hexagonal Zn3Zr (P63/mmc) / PBEsol / density of states within about 0.2 eV of the Fermi energy: 0.411 states/eV per atom
tetragonal CdMg2Ti (P4/mmm) / r2SCAN (remark: not the ground state) / density of states within about 0.2 eV of the Fermi energy: 0.497 states/eV per atom / average Fermi velocity: 4.799 10⁵ m/s / spin polarization ratio near the Fermi energy: -11.55 % / highest spin magnetic moment among all atomic sites: 1.505 μB / Drude plasma energy ħω_p averaged over directions: 4.679 eV / in-plane Drude plasma frequency: 4.828 eV
cubic NiPd7 (Fm-3m) / r2SCAN+rVV10 / density of states within about 0.2 eV of the Fermi energy: 1.277 states/eV per atom / spin polarization ratio near the Fermi energy: -68.08 % / highest spin magnetic moment among all atomic sites: 1.148 μB
NiAu3 (P4/mmm), -1.5% biaxial strain in the (001) plane / rev-vdW-DF2 / density of states within about 0.2 eV of the Fermi energy: 0.603 states/eV per atom / average Fermi velocity: 5.074 10⁵ m/s
SrAg5 (P6/mmm), +1.5% biaxial strain in the (11-20) plane / PBEsol / density of states within about 0.2 eV of the Fermi energy: 0.398 states/eV per atom / E_strained − E_unstrained: 3.063 meV atom⁻¹ / average in-plane stress (σxx + σyy)/2 (tensile > 0): 1.725 GPa
cubic As3BiTl4 (P-43m) / LAK / density of states within about 0.2 eV of the Fermi energy: 0.123 states/eV per atom
tetragonal CaP2Ru2 (I4/mmm) / r2SCAN+rVV10 / density of states within about 0.2 eV of the Fermi energy: 0.256 states/eV per atom
tetragonal HfInZr (P4/nmm) / r2SCAN / density of states within about 0.2 eV of the Fermi energy: 0.819 states/eV per atom
hexagonal CaPPt (P63/mmc) / r2SCAN / density of states within about 0.2 eV of the Fermi energy: 0.455 states/eV per atom / Drude plasma energy ħω_p averaged over directions: 5.477 eV / in-plane Drude plasma frequency: 6.590 eV / bare c-axis plasma frequency ωp,c: 1.770 eV / (ρλ)_avg over directions: 13.55 10⁻¹⁶ Ω m² / in-plane ρ0 × λ (⊥ c): 9.567 10⁻¹⁶ Ω m²
trigonal Ag2MgNi3 (P-3m1) / PBEsol / density of states within about 0.2 eV of the Fermi energy: 0.550 states/eV per atom / GH: 40.24 GPa / Young's modulus (Voigt–Reuss–Hill average): 110.2 GPa / elastic stiffness c11: 244.8 GPa / elastic stiffness c12: 106.4 GPa / elastic stiffness c13: 71.49 GPa
rhombohedral AlAu2Ca (R-3m) / WC / density of states within about 0.2 eV of the Fermi energy: 0.434 states/eV per atom / average Fermi velocity: 8.397 10⁵ m/s
orthorhombic GeNi2Si5Sr2 (Amm2) / r2SCAN+rVV10 / density of states within about 0.2 eV of the Fermi energy: 0.292 states/eV per atom
cubic Co2NbTi (Fm-3m) / HSE03 / density of states within about 0.2 eV of the Fermi energy: 0.650 states/eV per atom / spin polarization ratio near the Fermi energy: 73.36 % / GH: 83.55 GPa / Young's modulus (Voigt–Reuss–Hill average): 214.6 GPa / elastic stiffness c11: 253.4 GPa / elastic stiffness c12: 122.0 GPa
ScPdCoGa (F-43m) / PBEsol (remark: not the ground state) / density of states within about 0.2 eV of the Fermi energy: 0.576 states/eV per atom / average Fermi velocity: 3.905 10⁵ m/s / spin polarization ratio near the Fermi energy: -1.47 % / GH: 42.87 GPa / Young's modulus (Voigt–Reuss–Hill average): 117.2 GPa / elastic stiffness c11: 171.5 GPa
hexagonal AlPt2Y (P63/mmc) / HSEsol+SOC / density of states within about 0.2 eV of the Fermi energy: 0.437 states/eV per atom
trigonal CoNi3Pd2 (P3m1) / LAK / density of states within about 0.2 eV of the Fermi energy: 0.837 states/eV per atom / spin polarization ratio near the Fermi energy: -63.20 % / highest spin magnetic moment among all atomic sites: 1.993 μB
SnGeSi (P3m1), -2% biaxial strain in the (0001) plane / PBEsol / density of states within about 0.2 eV of the Fermi energy: 0.076 states/eV per atom / E_strained − E_unstrained: 9.453 meV atom⁻¹ / average in-plane stress (σxx + σyy)/2 (tensile > 0): -2.992 GPa
cubic MgNi4Ti (F-43m), at the lattice parameters of MgHfNi4 / HSE06 / density of states within about 0.2 eV of the Fermi energy: 0.533 states/eV per atom
monoclinic MoSTe (C2/m) / rev-vdW-DF2 / density of states within about 0.2 eV of the Fermi energy: 0.359 states/eV per atom
TiTaMoRh (F-43m) / LDA (remark: doubtful) / density of states within about 0.2 eV of the Fermi energy: 0.507 states/eV per atom
cubic AlCo2Si (Fm-3m), +1.6% (110) biaxial strain, out-of-plane dimension fixed / PBEsol / density of states within about 0.2 eV of the Fermi energy: 0.362 states/eV per atom / average Fermi velocity: 4.967 10⁵ m/s / spin polarization ratio near the Fermi energy: 40.27 % / highest spin magnetic moment among all atomic sites: 0.609 μB / E_strained − E_unstrained: 8.444 meV atom⁻¹ / average in-plane stress (σxx + σyy)/2 (tensile > 0): 7.588 GPa
monoclinic AgMo3 (P2/m) / r2SCAN+SOC / density of states within about 0.2 eV of the Fermi energy: 0.720 states/eV per atom / average Fermi velocity: 4.054 10⁵ m/s
Ga4N3As (Pmm2) / optB88-vdW / density of states within about 0.2 eV of the Fermi energy: 0.090 states/eV per atom
rhombohedral CGe3 (R3m), [11-20] axis strained uniaxially by -0.75% / SCAN / density of states within about 0.2 eV of the Fermi energy: 0.122 states/eV per atom
monoclinic C3Nb2W (Cm) / r2SCAN+SOC / density of states within about 0.2 eV of the Fermi energy: 0.598 states/eV per atom
tetragonal Au2CaMg (P4/mmm), +3.6% shear, axes [100] and [001] / PBEsol / density of states within about 0.2 eV of the Fermi energy: 0.392 states/eV per atom / average Fermi velocity: 8.281 10⁵ m/s / E_strained − E_unstrained: 2.297 meV atom⁻¹ / σ_shear: 1.086 GPa
orthorhombic AsPdSb (Pmn21), (001) biaxial strain, ε = +1.6% / HISS / density of states within about 0.2 eV of the Fermi energy: 0.251 states/eV per atom / E_strained − E_unstrained: 7.456 meV atom⁻¹ / average in-plane stress (σxx + σyy)/2 (tensile > 0): 3.432 GPa
orthorhombic Al2Ir2NiTi3Zn (Amm2) / HSE12s / density of states within about 0.2 eV of the Fermi energy: 0.442 states/eV per atom
monoclinic Al2Mo3Si4 (C2) / revTPSS / density of states within about 0.2 eV of the Fermi energy: 0.493 states/eV per atom
tetragonal MoNbRu (P4/nmm) / r2SCAN+SOC / density of states within about 0.2 eV of the Fermi energy: 0.678 states/eV per atom
trigonal NbS2Se2Sn (P-3m1), +2.4% (0001) biaxial strain, out-of-plane dimension fixed / r2SCAN / density of states within about 0.2 eV of the Fermi energy: 0.399 states/eV per atom
cubic NNi3Sn (Pm-3m), (111) biaxial strain, ε = -3% / PBEsol / density of states within about 0.2 eV of the Fermi energy: 0.666 states/eV per atom / E_strained − E_unstrained: 11.54 meV atom⁻¹ / average in-plane stress (σxx + σyy)/2 (tensile > 0): -5.515 GPa